Simulation summary

Within rev-vdW-DF2//r2SCAN+rVV10, the reaction HfCp2Cl2 → Hf(C5H5)2Cl* + Cl* (HfCp2Cl2 = dichlorobis(cyclopentadienyl)hafnium) at a full inhibitor layer of bis(dimethylamino)dimethylsilane (bound by SiMe2(NMe2)2 → SiC6H17N2* + ½ H2; 1.9 per nm²) on bare ruthenium(0001) (1.57 nm² surface unit cell) (remark: not checked against measurements; an unconfirmed saddle; its electronic state is in doubt; the inhibitors move aside, over an unknown barrier) is found to have a transition-state energy referenced to the reactants at infinite separation of 0.77 eV, an ETS − EIS, with the adsorbed state as initial state (IS) of 1.34 eV and a ΔE‡ shift of the TS level by the inhibitor (inhibited − uninhibited, best site on each) of 2.49 eV.